{"compound": "atomic H on the Co/Si-terminated CoSi(100) surface", "system": "1.3 H atoms/nm², most stable site", "method": "rev-vdW-DF2", "frozen-host frequency of the lowest-lying of the three vibrational modes of the hydrogen atom [cm-1]": 500, "middle of three vibrational eigenfrequencies with only the H atom free to move [cm-1]": 907, "highest of the three H normal-mode frequencies in a rigid host [cm-1]": 1386}
{"compound": "exit-channel complex of the gas-phase WCl5 + Si(NH2)4 → W(NH2)Cl4 + SiCl(NH2)3 reaction", "system": "doublet; second reactant: a molecular model of an amino group; surface modeled: silicon nitride", "method": "ωB97X-D3(BJ)", "W-Cl bond length (bond that breaks during the reaction) [angstrom]": 4.15, "MBO of the W–Cl bond that breaks in the reaction": 0.00, "Si-N bond length (bond that breaks during the reaction) [angstrom]": 3.36, "MBO of the Si–N bond that breaks in the reaction": 0.03, "W–N distance (bond formed in the reaction) [angstrom]": 1.92, "Mayer bond index of the W-N bond that the reaction creates": 1.37}
{"compound": "(001)-(2×1) surface of Si, clean away from the reaction site", "system": "reaction BH2* → BH* + H* (decomposition of an adsorbed fragment; the group's H moves to a surface Si atom that is three or more bonds from its site, and its B atom bonds to a surface Si atom that is two bonds from its site) at the two atoms of one dimer (Si-BH2 and Ge-H), in-plane supercell area 2.36 nm²", "method": "RPBE//r2SCAN+rVV10", "remark": "not checked against measurements; the starting surface may have a lower form", "energy of reaction [eV]": -0.80}
{"compound": "ZnInGaO4", "space_group": "R3m", "system": "Sb on Ga's site, ordered model, neutral", "method": "GGA-PBEsol", "remark": "its small supercell probably lowers the symmetry", "Sb self-force constant along the softest principal axis [eV/Å²]": 17.9, "on-site force constant of Sb along the intermediate principal axis [eV/Å²]": 18.6, "on-site spring constant k_max of antimony in the direction of greatest stiffness [eV/Å²]": 19.2}
{"compound": "Ge(111), with one H on each top Ge atom", "system": "etch step (*Ge)3GeH + H2O(g) + H2O(g) → (*Ge)3Ge(OH) + H2(g) + H2O(g) (H2O replacing H, with a second H2O as the proton's relay), 1.25 nm² cell", "method": "HSE06-D3(BJ)//r2SCAN+rVV10", "remark": "its k-points omit Γ, so the gap may be too wide", "position of the slab's lowest empty electronic level after the step and loss of any gaseous product (vacuum level set to zero) [eV]": -3.12}
{"compound": "Al_n cluster (n = 6) on a 4H-SiC(0001) slab with all top Si atoms singly H-terminated", "system": "most stable cluster geometry obtained, surface reaction not included", "method": "GGA-PBEsol", "remark": "the same calculation in r2SCAN+rVV10 missed its lab check; a larger cell may hold a lower, longer shape", "Eb/n relative to isolated adatoms (positive = attractive) [eV]": 1.74, "formation energy per atom with respect to bulk metal [eV]": 1.51, "energy released per atom on forming the adsorbed cluster from free gas-phase atoms (positive if exothermic) [eV]": 2.30, "splitting energy into 4-atom + 2-atom adsorbed clusters [eV]": 3.81, "splitting energy into 3-atom + 3-atom adsorbed clusters [eV]": 4.41}
{"compound": "amorphous ternary oxide containing indium and gallium in a mole ratio of 1 to 5", "system": "Ga atom (neighbours O at 1.87, 1.88 and 1.88 Å; nearest metal Ga at 3.12 Å; 1.55 Å from the defect) with the most spin in its sphere at an O vacancy (charge +1; the missing O was bonded to 3 Ga; nearest metals Ga at 1.5 Å, Ga at 2.4 Å, Ga at 2.7 Å, Ga at 2.8 Å and Ga at 3.1 Å)", "method": "r²SCAN", "remark": "a learned potential made the glass; it may ionize in a larger cell; this form is never the stable one in HSE06", "s-orbital spin population in the atom's PAW sphere [electrons]": 0.171, "p-projected spin density integrated over the atomic PAW sphere [electrons]": 0.101, "nd↑ − nd↓ in the atom's PAW sphere [electrons]": 0.000}
{"compound": "interstitial H in amorphous In-Zn-O with an In/Zn atomic ratio of 5/1", "system": "174-atom supercell, sample 4", "method": "HSE06 (relaxed in HSE06)", "remark": "a learned potential made the glass; not checked against measurements; the RPA puts such levels lower in energy; the trap may ionise in a larger cell", "trap depth below EC of the (+1/-1) level, with the energetically preferred site taken for each charge [eV]": -0.69}
{"compound": "bare Cu(111)", "system": "F atom (bonded to Ta; F-Ta 1.84 Å) of intact adsorbed TaF5, coverage 1.14 per nm²", "method": "r2SCAN on r2SCAN+rVV10 geometries", "remark": "a charge-transfer final state, so the main line may lie higher", "Bader atomic charge q(F) in the core-hole final state, hole charge counted [e]": 0.03, "increase in the adsorbate's Bader electron population with the core hole (an overestimate of the charge transfer)": 0.79}
{"compound": "bixbyite In2O3(111) hydroxylated to 3.4 bridging OH groups per nm²", "system": "band of the skeletal bend at Si bonded to three C and O (mixed with the skeletal bend at In bonded to six O; the lower in wavenumber of 2 such; one mode per cell) at the reacting site after the step O-H* + SiMe3(NMe2) → O-SiMe3* + HNMe2, 1.8 nm² per periodic cell", "method": "r2SCAN+rVV10", "remark": "not checked against measurements; noisy force constants; the product may have lower forms; less sure, as it couples to atoms that were held", "out-of-plane IR intensity per cell [km/mol]": 2.2}
{"compound": "Si(100)-(2×1):H, one H per surface dimer atom", "system": "reaction Si-H* + MoO2Cl2 → Si-Cl* + MoHO2Cl (ligand's swap with surface hydrogen), in-plane supercell area 1.18 nm²", "method": "transition-state theory on HSE06-D3(BJ)//r2SCAN+rVV10 with a ωB97M-V cluster correction", "remark": "not checked against measurements", "log10 of the rate constant in s⁻¹ from the adsorbed state at 300 °C": 3.1, "log10 of the rate constant in s⁻¹ from the adsorbed state at 400 °C": 4.4}
{"compound": "beta-Ga2O3", "system": "Li on the Ga site adjacent to Li on the Ga site, charge-state-specific ground-state geometry", "method": "r²SCAN", "remark": "the pair may not be bound; the supercell may bias an open shell's anisotropy; not checked against measurements", "lowest of the three principal elastic dipole components, charge -3, Fermi level pinned to the VBM (positive = lattice dilation) [eV]": 4.8, "median eigenvalue of Pij for q = -3 and EF = Ev (positive = lattice expansion) [eV]": 6.0, "maximum eigenvalue of the elastic dipole tensor Pij for q = -3 and EF = E_VBM (positive = expansive) [eV]": 7.0}
{"compound": "vacuum-separated HfO2 (-111) slab containing 5 cation layers and constructed from the monoclinic structure (space group P21/c)", "system": "surface loading of 3 HCl for every 44 Å² of each face", "method": "r2SCAN+rVV10", "remark": "not checked against measurements; sensitive to the arrangement of H; the k-mesh can miss a band edge", "average ionization potential of the two surfaces [eV]": 8.08, "electron affinity referenced to the mean vacuum level of the two surfaces [eV]": 4.13, "calculated bandgap energy (counting any surface states) [eV]": 4.0}
{"compound": "HfO2 (Pca2₁) doped with C at 3.12% of the cation sublattice", "system": "σ = 0, Hf31CO64 SQS (one configuration), monodomain, direction 1 = longest axis, direction 3 = +P defined from the fluorite structure", "method": "GGA-PBEsol", "remark": "not checked against measurements", "d33 piezoelectric coefficient [pm/V]": -1.2, "d31 piezoelectric coefficient [pm/V]": -2.7, "d32 piezoelectric coefficient [pm/V]": -1.9, "d15 piezoelectric coefficient [pm/V]": -2.6, "d24 piezoelectric coefficient [pm/V]": 6.8, "d33,f of a substrate-clamped film along the c axis [pm/V]": -2.67}
{"compound": "gas-phase reaction Al(CH3CH(CH3)O)Cl2 → Al(CH3CH(CH3)O)Cl + Cl", "method": "r2SCAN-D4//PBE0-D3(BJ)", "remark": "not checked against measurements", "reaction enthalpy ΔrH at T = 298 K [kJ mol⁻¹]": 481.1}
{"compound": "α-quartz SiO2", "space_group": "P3_221", "system": "interstitial H atom adjacent to As on the Si site, N↑ − N↓ equivalent to 1 μB at q = -1 and 0 μB at q = -2, higher-lying local minimum at q = -1", "method": "HSE", "remark": "one charge is never the lowest (negative U); the pair isn't bound at some charges", "mass-weighted lattice relaxation ΔQ between the -1 and -2 charge states [amu^½ Å]": 4.53, "largest shift in atomic position between the relaxed -1 and -2 charge states [angstrom]": 0.56}